{"compound": "ordered Al₀.₅In₀.₅O", "space_group": "I4mm", "system": "uniaxially strained by +1% along [110]", "method": "r2SCAN meta-GGA", "low-frequency dielectric constant": 9.4}
{"compound": "BiZn₃Ca₃Sb₂H₃", "space_group": "R3", "method": "r2SCAN meta-GGA", "low-frequency dielectric constant": 22.2}
{"compound": "MgSnO3", "space_group": "P21/m", "method": "GGA-PBEsol", "low-frequency dielectric constant": 8.3, "measured": "MgSnO3 (phase not stated): static permittivity 33 (ceramic, 293 K, at 1 MHz)"}
{"compound": "HfCa₆Se₈", "space_group": "Fm3̄m", "method": "r2SCAN meta-GGA", "low-frequency dielectric constant": 11.7}